DFT results

Y4HfC5 in I4/m | r2SCAN meta-GGA | atomic volume 15.5 A^3/atom
CuAgB₂C₈N₈ in F4̄3m | SCAN+rVV10 | atomic volume 16.9 A^3/atom
ordered LaYbSe₂.₅S₀.₅ in Cm | MACE-MPA-0 (machine-learned potential) (remark: doubtful: it relaxed to a cell whose proportions differ from the given one's by over 8%) | Debye temperature from elastic constants 178.3 K
Nb₂IrPd, (110) surface slab, about 8 Å thick, with Ta for the outermost Nb | DFT-LDA | work function 4.64 eV
ZrVNi in Amm2, neutral Ni vacancy (next to 2 Ni, 4 V and 6 Zr), 36-atom cell, from the pure elements | r2SCAN meta-GGA | formation energy E_f 3.01 eV
PtZn₃(100) surface in I4/mmm, 9.3 Å film | r2SCAN+SOC (remark: doubtful: it includes the strain energy of another functional's geometry) | surface energy γ 1.49 J/m2
NbVO₅(010) surface in P2₁/m, 7.4 Å film | r2SCAN meta-GGA | surface energy γ 0.61 J/m2
La₂InGe₂ in P4/mbm | r2SCAN meta-GGA | density of states within about 0.4 eV of the Fermi energy 0.440 states/eV per atom
PbBrI in R-3m, neutral Cu interstitial, 24-atom cell, from the pure elements | r2SCAN+rVV10 | formation energy E_f 2.19 eV
Al₂BP₂As in I4̄m2 | optB86b-vdW | harmonic average of the effective mass of holes over crystal directions 0.296 m_0
Rb₄PtAs₂(112̄0) surface in R3̄m, 5.8 Å film | HSE06 hybrid DFT | calculated VBM–CBM gap 0.00 eV
D019 WIr₃ in P6₃/mmc | DFT-LDA (remark: doubtful) | density of states within about 0.2 eV of the Fermi energy 0.523 states/eV per atom
HfTi4N5 in I4/mmm | MACE-MPA-0 (machine-learned potential) | B_0 248 GPa
La₆CO₅ in C2/m | r2SCAN+rVV10 | density of states within about 0.4 eV of the Fermi energy 0.361 states/eV per atom
Bi₅SbS₂Te₇ in Cm | HSE06+D3(BJ) | calculated minimum vertical band gap 0.985 eV | harmonic average of the effective mass of holes over crystal directions 0.290 m_0
ScSe₂, (001) surface slab, about 10 Å thick, with Te for the outermost Se | TASK | ionization potential 4.36 eV
ruthenium dinitride in Pnnm | r2SCAN+SOC | density of states within about 0.4 eV of the Fermi energy 0.429 states/eV per atom
Hf4InC2Sb in P-6m2 | r2SCAN meta-GGA | density of states within about 0.2 eV of the Fermi energy 0.329 states/eV per atom
Fe₂AsPSe₂ in P2₁ | LDA+U (remark: doubtful: it includes the strain energy of another functional's geometry) | enthalpy of mixing ΔH_mix from the P21/c end members FePSe and FeAsSe 11.05 meV/atom
Ge₆SnSe₈ in R3̄ | HISS | calculated minimum vertical band gap 1.082 eV | harmonic average of the effective mass of holes over crystal directions 0.939 m_0
ZnGa₄As₄S in R3m | GGA-PBEsol | elastic constant C13 34.11 GPa | elastic constant C33 141.5 GPa | elastic constant C44 35.98 GPa | polycrystalline Poisson's ratio ν (Hill average) 0.253 | longitudinal wave velocity of the polycrystalline aggregate 4.958 km/s | S-wave velocity of the polycrystalline material 2.851 km/s
cubic Hf3N4 in I-43d, Li substituting for Hf, 1 in 12 | r2SCAN meta-GGA | substitution energy E_sub 6.44 eV
Cs₅Nb₂S₄Cl₉ in Immm, substitutional Ti impurity at the Nb site (TiNb), 1 in 4 | HISS | calculated largest gap near E_F 2.166 eV | calculated energy gap between occupied and unoccupied states 2.166 eV | net μ_spin per cell 1 μ_B | max. atomic spin moment m_s 0.607 μ_B
Fr2Tl3I5 in C2/m, (010) surface, 5.1 Å film | HSEsol | calculated VBM–CBM gap 3.95 eV